DFT results

1. Zr$_3$AsSe$_3$ (space group No. 214): HSE06 hybrid DFT computed least direct gap 0.39 eV, computed band gap with spin-orbit coupling 0.08 eV, computed least direct gap with spin-orbit coupling 0.39 eV
2. Li$_6$CdPb (space group No. 166): r2SCAN meta-GGA mean Bader charge (Li) 0.84 e, mean Bader charge (Cd) -2.25 e, mean Bader charge (Pb) -2.82 e
3. TiWP$_2$ (space group No. 44): r2SCAN meta-GGA plasma frequency 1.48 eV, rms Fermi velocity 4.19 ×10⁵ m/s, resistivity times mean free path 104 ×10⁻¹⁶ Ω m², lowest plasma frequency 0.88 eV, highest plasma frequency 1.94 eV, resistivity times mean free path along best axis 65.6 ×10⁻¹⁶ Ω m²
4. Ba$_4$ZnNb$_3$O$_{12}$ (space group No. 229): r2SCAN meta-GGA bulk modulus 163 GPa
5. NaHgAlCl$_4$ (space group No. 11): r²SCAN+rVV10 hole mass (along b) 1.2 m_e
6. C4H14F6N8S2Si (space group P-1): r²SCAN+rVV10 field gradient Vzz (Si) 0.96 ×10²¹ V/m², field gradient's asymmetry (Si) 0.90, field gradient Vzz (S) 21.4 ×10²¹ V/m², field gradient's asymmetry (S) 0.71, quadrupole coupling size (S) 35.9 MHz, highest NQR line (S) 19.4 MHz
7. SrTaO$_2$N (space group No. 40): r2SCAN meta-GGA formation energy -2.68 eV/atom
8. Ta$_2$MoSe$_2$S$_4$ (space group No. 156): r²SCAN+rVV10 nearest neighbours (Ta–S) 2.47 Å, nearest neighbours (Mo–Se) 2.53 Å
9. K$_4$In$_2$Si$_8$O$_{21}$ (space group No. 14): r2SCAN meta-GGA elastic constant (C46) 0.4 GPa
10. Fr$_2$NaCu$_2$Cl$_6$ (space group No. 12): r²SCAN+rVV10 states at Fermi level with spin-orbit coupling 0.59 per eV per atom
11. Ba$_2$Cu$_2$RhO$_6$ (space group No. 12): r²SCAN+U mean Bader basin volume (Ba) 22.5 Å³, mean Bader basin volume (Cu) 11.8 Å³, mean Bader basin volume (Rh) 10.8 Å³, mean Bader basin volume (O) 12.8 Å³
12. Ho2SbO2 (space group I4/mmm): r2SCAN meta-GGA states at the Fermi level per eV per atom of its element (Ho 5d) 0.050, states at the Fermi level per eV per atom of its element (Sb 5s) 0.017, states at the Fermi level per eV per atom of its element (Sb 5p) 0.45, states at the Fermi level per eV per atom of its element (O 2p) 0.011
13. CrNbTe$_5$ (space group No. 11): r²SCAN+rVV10 states at Fermi level with spin-orbit coupling 0.15 per eV per atom
14. Au5Zn3 (space group Cmmm): r2SCAN meta-GGA absorption of a small sphere in water (400 to 700 nm) 21 μm²/μm³, absorption of a small sphere in water (700 to 1350 nm) 1.9 μm²/μm³
15. ordered Hf$_{0.5}$Zr$_{0.5}$V$_2$ (space group No. 22): r2SCAN meta-GGA resistivity times mean free path along worst axis 48.0 ×10⁻¹⁶ Ω m²
16. Zr$_6$TiPd (space group No. 139): r2SCAN meta-GGA states at the Fermi level 0.97 per eV per atom
17. GaMo4Te8 (space group F-43m): r²SCAN+rVV10 site moments (Mo) 0.21 μB
18. K$_2$Sn(SO$_4$)$_2$ (space group No. 166): HSE06 hybrid DFT computed least direct gap 5.44 eV, computed band gap with spin-orbit coupling 5.17 eV, computed least direct gap with spin-orbit coupling 5.37 eV
19. Sr$_2$Pt$_4$GaSi$_3$ (space group No. 115): r2SCAN meta-GGA states at the Fermi level 0.50 per eV per atom
20. AgTaTe$_4$ (space group No. 2): r²SCAN+rVV10 electrons per atom (filled shells, Ag 4d) 9.8, band centre from the Fermi level (filled shells, Ag 4d) -4.50 eV, electrons per atom (filled shells, Ta 5d) 4.1, band centre from the Fermi level (filled shells, Ta 5d) -2.88 eV, electrons per atom (filled shells, Te 5s) 1.9, band centre from the Fermi level (filled shells, Te 5s) -11.51 eV
21. PbIn$_2$ThTe$_4$ (space group No. 10): r²SCAN+rVV10 mean Bader basin volume (Pb) 27.9 Å³, mean Bader basin volume (In) 29.8 Å³, mean Bader basin volume (Th) 24.7 Å³, mean Bader basin volume (Te) 42.5 Å³
22. Y$_2$Co$_2$Si$_2$C (space group No. 12): r2SCAN meta-GGA log moment slope with log volume 4.20, hydrostatic bulk modulus 126 GPa
23. Ba$_8$PtAg$_2$In (space group No. 10): r2SCAN meta-GGA states at the Fermi level 0.95 per eV per atom
24. Sr2MgF6 (space group P21/c): r2SCAN meta-GGA electrons per atom (filled shells, F 2p) 5.8, band centre from the valence band top (filled shells, F 2p) -1.03 eV
25. YPt2Ag (space group P4/mmm): r2SCAN meta-GGA nearest neighbours (Pt–Ag) 2.91 Å, nearest neighbours (Y–Pt) 2.91 Å
26. YSc$_2$Zr$_2$ (space group No. 127): r2SCAN meta-GGA formation energy 0.10 eV/atom
27. Ti$_2$VC$_3$ (space group No. 71): r2SCAN meta-GGA (remark: metallic, and in good metals electrons carry most of the heat) electronic thermal conductivity by Wiedemann Franz at 300 K 26 W/(m K), bulk over shear modulus 1.35, longitudinal sound speed 10.4 km/s, transverse sound speed 6.34 km/s, mean sound speed 7.00 km/s, Debye temperature 978 K, minimum lattice thermal conductivity 2.8 W/(m K)
28. Cs$_2$SrGeBr$_6$ (space group No. 225): HSE06 hybrid DFT computed least direct gap 4.03 eV, computed band gap with spin-orbit coupling 4.00 eV
29. Ca$_2$Ir$_4$Ga$_3$Ge (space group No. 115): r2SCAN meta-GGA formation energy -0.65 eV/atom
30. InF (space group Aem2): r²SCAN+rVV10 electron mass (along b) 0.26 m_e, electron mass (along c) 0.27 m_e, electron mass (along a) 0.56 m_e
31. TiPt2Cu (space group Pmmn): r2SCAN meta-GGA states at Fermi level with spin-orbit coupling 0.43 per eV per atom, cohesive energy with spin-orbit coupling 5.50 eV/atom
32. Na₃Pm₂Se₆Tm (space group C2/m): HSE06 hybrid DFT (remark: 4f levels left out) computed band gap 2.57 eV